crystal	space group	method	lattice energy [kJ/mol]
C6ON4	P21/c	r²SCAN+D4	88.9
C2F6	C2/m	r²SCAN+D4	30.7